Simulation summary

Calculations on a free-standing (110) film of 7 cation layers cut from rock salt (Fm-3m) ZnO (bare) with LDA on r2SCAN+rVV10 geometries (remark: not checked against measurements) yield an energy of the crystal that it was cut from relative to the bulk wurtzite (P63mc) phase of 216.6 meV per cation.